We ran PBE on Al8C3Si3 (Cm, No. 8) (-1% biaxial strain in the (001) plane) and found that its lattice parameter a is 18.71 Å, its b-axis length is 3.125 Å, its unit cell dimension c is 7.565 Å, its mass per unit volume is 2.537 g/cc, its avg. NN distance rNN is 2.144 Å and its min. C–1NN distance is 1.963 Å.
We ran PBEsol on Co12NbTi3 (Cmmm, No. 65) (-0.75% biaxial strain in the (010) plane) and found that its lattice parameter a is 7.020 Å, its b-axis length is 10.06 Å, its unit cell dimension c is 4.964 Å, its mass per unit volume is 8.938 g/cc, its avg. NN distance rNN is 2.471 Å and its min. Co–1NN distance is 2.465 Å.
When WPCl (P-6m2) (at 2 GPa) is calculated with PBE+D3(BJ), the lattice parameter a is 2.992 Å, the unit cell dimension c is 12.69 Å, the mass per unit volume is 8.448 g/cc, the avg. NN distance rNN is 2.495 Å, the min. P–1NN distance is 2.476 Å and the first-shell P bond distance (max.) is 2.476 Å.
When Ga2NP (R3m, No. 160) is calculated with PBEsol, the lattice parameter a is 3.510 Å, the unit cell dimension c is 17.48 Å, the mass per unit volume is 4.926 g/cc, the avg. NN distance rNN is 2.064 Å, the min. N–1NN distance is 1.952 Å and the first-shell N bond distance (max.) is 2.100 Å.
We ran r2SCAN on Pb4C3Ge (P-4m2) and found that its lattice parameter a is 3.871 Å, its unit cell dimension c is 11.64 Å, its mass per unit volume is 8.922 g/cc, its avg. NN distance rNN is 2.378 Å, its min. Ge–1NN distance is 2.716 Å and its first-shell Ge bond distance (max.) is 2.716 Å.
We ran PBE on SnMoS4 (Imma) and found that its lattice parameter a is 6.706 Å, its b-axis length is 7.732 Å, its unit cell dimension c is 10.78 Å, its mass per unit volume is 4.073 g/cc and its avg. NN distance rNN is 2.449 Å.
When ordered Hf0.5Zr0.5SiO4 (I-4m2, No. 119) is calculated with PBE, the lattice parameter a is 6.649 Å, the unit cell dimension c is 6.018 Å, the mass per unit volume is 5.666 g/cc, the avg. NN distance rNN is 1.723 Å, the min. Hf–1NN distance is 2.135 Å and the first-shell Hf bond distance (max.) is 2.269 Å.
When HfPbO2S (Pmm2, No. 25) (at 8 GPa) is calculated with PBEsol, the lattice parameter a is 4.031 Å, the b-axis length is 4.956 Å, the unit cell dimension c is 4.031 Å, the mass per unit volume is 9.273 g/cc, the avg. NN distance rNN is 2.274 Å and the min. O–1NN distance is 2.015 Å.
When PdHf3 (P6_3/mmc, No. 194) (at 5 GPa) is calculated with PBEsol, the lattice parameter a is 5.904 Å, the unit cell dimension c is 4.966 Å, the mass per unit volume is 14.22 g/cc, the avg. NN distance rNN is 2.898 Å and the mean distance d_avg of the 12 nearest atoms from the Pd site is 2.970 Å.
We ran PBE on ordered Hf0.2Ti0.8N (Immm, No. 71) and found that its lattice parameter a is 3.054 Å, its b-axis length is 4.322 Å, its unit cell dimension c is 15.27 Å, its mass per unit volume is 7.251 g/cc, its avg. NN distance rNN is 2.132 Å and its min. Hf–1NN distance is 2.161 Å.
When Ag2H2PCl (Amm2, No. 38) (at 3 GPa) is calculated with PBE+D3(BJ), the lattice parameter a is 3.490 Å, the b-axis length is 4.122 Å, the unit cell dimension c is 11.30 Å, the mass per unit volume is 5.806 g/cc, the avg. NN distance rNN is 1.929 Å and the min. Ag–1NN distance is 2.067 Å.
When NbRuSr2O6 (P4/mmm, No. 123) (at 1.5 GPa) is calculated with PBEsol, the lattice parameter a is 5.591 Å, the unit cell dimension c is 3.942 Å, the mass per unit volume is 6.269 g/cc and the avg. NN distance rNN is 2.125 Å.